Simulation summary

With HSE06, we obtain for an In vacancy near the interface of Al2O3 on cation-terminated In0.5Ga0.5As(001) (3.3 Å into the In0.5Ga0.5As from interface 2, the lower cation-terminated (001) face of In0.5Ga0.5As against Al2O3, at a site bonded to 4 As) (remark: one site in one model; one charge is only metastable; the defect moves or rebonds away from this site; not converged with the cell's size; this method missed its lab check) an E(+3/+2) − EV, with EV of In0.5Ga0.5As of 0.87 eV, a (+3/+2) charge transition level below the CBM of In0.5Ga0.5As of -0.35 eV, a (+3/+2) charge transition level above the VBM of amorphous Al2O3 of 2.78 eV and a trap level (+3/+2) below EC of a-Al2O3 of 2.65 eV.